First-principles data

At the r2SCAN meta-GGA level, terbium indium germanide (Tb₂InGe₂) (P4/mbm, No. 127) (remark: 4f moments left out) shows a net moment of 0.00 μB/atom.

According to r2SCAN meta-GGA, PbAs₂O₆ (P3̄1m, No. 162) (temperature: 300) has a lattice thermal conductivity in its best direction at 300 K by the Boltzmann equation in r2SCAN of 10.52 W/(m K), a mean lattice thermal conductivity with one isotope of each element at 300 K by the Boltzmann equation in r2SCAN of 8.25 W/(m K), a share of the heat-carrying phonons' scattering that is by four-phonon collisions at 300 K by the Boltzmann equation in r2SCAN of 6.8 %, a free path beyond which half of the heat is carried at 300 K by the Boltzmann equation in r2SCAN of 13.6 nm, a lattice thermal conductivity along a at 300 K by the Boltzmann equation in r2SCAN of 10.52 W/(m K) and a lattice thermal conductivity along b at 300 K by the Boltzmann equation in r2SCAN of 10.52 W/(m K).

According to DD-r2SCANH with spin-orbit coupling, LiHfRhSn (F-43m) has a calculated band gap of 1.71 eV.

At the r2SCAN meta-GGA level, Y3InC2 (Pmmn) shows a density of 5.29 g/cm³, an energy above competing phases of 160 meV/atom, a cohesive energy of 5.44 eV/atom and a states at Fermi level of 0.35 per eV per atom.

At the strained cells' stresses (r2SCAN+rVV10) level, Mg3Cd5Sb8 (P1) (temperature: 900, bands: hse06, carriers: holes, doping: 19) shows a longitudinal modulus, as AMSET was given it of 75 GPa.

According to r2SCAN meta-GGA, TmHS (P6̄m2, No. 187) (temperature: 300) has a lattice thermal conductivity in its best direction at 300 K by the Boltzmann equation in r2SCAN of 25.32 W/(m K), a mean lattice thermal conductivity with one isotope of each element at 300 K by the Boltzmann equation in r2SCAN of 24.53 W/(m K), a share of the heat-carrying phonons' scattering that is by four-phonon collisions at 300 K by the Boltzmann equation in r2SCAN of 4.7 %, a free path beyond which half of the heat is carried at 300 K by the Boltzmann equation in r2SCAN of 106.4 nm, a lattice thermal conductivity along a at 300 K by the Boltzmann equation in r2SCAN of 25.32 W/(m K) and a lattice thermal conductivity along b at 300 K by the Boltzmann equation in r2SCAN of 25.32 W/(m K).

At the r2SCAN meta-GGA level, the (110) surface of Ba2Sr3Ge2N6 (C2/c) shows a surface energy of 0.76 J/m2.

At the r2SCAN meta-GGA level, orthorhombic perovskite CaCoO₃(001) surface shows a surface energy of 0.81 J/m2.

At the r2SCAN+rVV10 level, the (010) facet of hafnium niobium oxide (HfNbO₄) (Cmmm, No. 65) shows a surface energy of 1.12 J/m2.

According to HSE06 hybrid DFT, cubic Sc₂O₃ (temperature: 300) has a lattice thermal conductivity along c at 300 K by the Boltzmann equation in HSE06 of 14.22 W/(m K). Measurements on it find a thermal conductivity of 17 W/(m K) (bixbyite, 298 K).

At the r2SCAN meta-GGA level, LiAl4 (Cmmm) shows a net moment of 0.00 μB/atom.

According to r2SCAN meta-GGA, Ti₆O₉(BO₃)N(101̄0) surface (P6̄, No. 174) has a surface energy of 0.94 J/m2.